Computed values

According to vdW-DF-cx, Au2B (space group Pnnm) has a N(E) within ~0.4 eV of E_F of 0.329 states/eV per atom and a highest Γ-point phonon frequency of the simulation cell of 545.2 cm-1. According to r2SCAN+SOC, VMo3Cu4Al4 (space group I4mm) (at 4 GPa) has a N(E) within ~0.4 eV of E_F of 0.442 states/eV per atom. According to BEEF-vdW, TaPt2Se2S3Te (space group Cm) has a N(E) within ~0.4 eV of E_F of 0.316 states/eV per atom and an alloy formation enthalpy from the Cm parent compounds TaPt2Se5Te and TaPt2S5Te of -29.35 meV per atom. According to DFT (PBEsol), Sr2Ag4AlPbGe2 (space group C2) has a N(E) within ~0.4 eV of E_F of 0.360 states/eV per atom, a VRH shear modulus G of 27.36 GPa, a modulus of elasticity (Hill average) of 71.91 GPa, a highest Γ-point phonon frequency of the simulation cell of 271.1 cm-1, an alloy formation enthalpy from the Imm2 parent compounds SrAg2PbGe and SrAg2AlGe of -4.637 meV per atom and a Voigt-Reuss-Hill Poisson ratio ν_VRH of 0.314. At the DFT (PBEsol) level, AlB2-type niobium diboride shows a N(E) within ~0.4 eV of E_F of 0.334 states/eV per atom, a direction-averaged Drude plasma frequency of 8.488 eV, a Drude ħω_p (ab-plane component) of 8.355 eV, a bare c-axis plasma frequency ω_p,c of 8.748 eV, a (ρλ)_avg over directions of 6.092 10⁻¹⁶ Ω m² and a ρλ figure of merit for basal-plane transport of 6.217 10⁻¹⁶ Ω m². At the r2SCAN+rVV10 level, YCu2Ag2Zn2 (space group Imm2) shows a N(E) within ~0.4 eV of E_F of 0.406 states/eV per atom and an alloy formation enthalpy from the I4/mmm parent compounds YCu4Zn2 and YAg4Zn2 of 30.63 meV per atom. At the DFT (PBEsol) level, CaCdGa3 (space group F222) shows a N(E) within ~0.4 eV of E_F of 0.236 states/eV per atom. According to vdW-DF2, Pt2Pd2Ag (space group C2/m) has a N(E) within ~0.4 eV of E_F of 1.405 states/eV per atom. At the vdW-DF3-opt2 level, Re3N (space group P-6m2) shows a N(E) within ~0.4 eV of E_F of 0.437 states/eV per atom. According to DFT (r2SCAN), WNiPt3 (space group Cm) has a N(E) within ~0.4 eV of E_F of 0.873 states/eV per atom, a highest Γ-point phonon frequency of the simulation cell of 205.7 cm-1 and an alloy formation enthalpy from the I4/m parent compounds WNi4 and WPt4 of -30.19 meV per atom. At the DFT (PBEsol) level, SrPd4O8 (space group R-3m) shows a N(E) within ~0.4 eV of E_F of 0.798 states/eV per atom. According to v2-sregTM, PtAu (space group P4/mmm) (1 + 1 superlattice) has a N(E) within ~0.4 eV of E_F of 0.934 states/eV per atom, a direction-averaged Drude plasma frequency of 6.935 eV, a Drude ħω_p (ab-plane component) of 7.150 eV, a bare c-axis plasma frequency ω_p,c of 6.483 eV, a (ρλ)_avg over directions of 7.923 10⁻¹⁶ Ω m² and a ρλ figure of merit for basal-plane transport of 7.254 10⁻¹⁶ Ω m². According to hybrid DFT (HSE06), HfTaV2Ge2 (space group P4mm) has a N(E) within ~0.4 eV of E_F of 0.325 states/eV per atom. According to LAK, BeCuAgSnTe4 (space group I-4) has a N(E) within ~0.4 eV of E_F of 0.142 states/eV per atom. According to DFT (PBEsol), ordered Ba0.5Sr0.5PtGaSn2 (space group Amm2) has a N(E) within ~0.4 eV of E_F of 0.349 states/eV per atom, a VRH shear modulus G of 31.17 GPa, a modulus of elasticity (Hill average) of 81.50 GPa, a highest Γ-point phonon frequency of the simulation cell of 211.8 cm-1, an alloy formation enthalpy from the I4mm parent compounds BaPtGaSn2 and SrPtGaSn2 of 0.837 meV per atom and a Voigt-Reuss-Hill Poisson ratio ν_VRH of 0.307. According to DFT (PBEsol), Sn4Ge2Si3C3 (space group Cm) has a N(E) within ~0.4 eV of E_F of 0.217 states/eV per atom, a VRH shear modulus G of 42.26 GPa, a modulus of elasticity (Hill average) of 109.0 GPa, a highest Γ-point phonon frequency of the simulation cell of 596.4 cm-1, an alloy formation enthalpy from the P3m1 parent compounds Ge2SiC and Sn2SiC of 7.361 meV per atom and a Voigt-Reuss-Hill Poisson ratio ν_VRH of 0.289.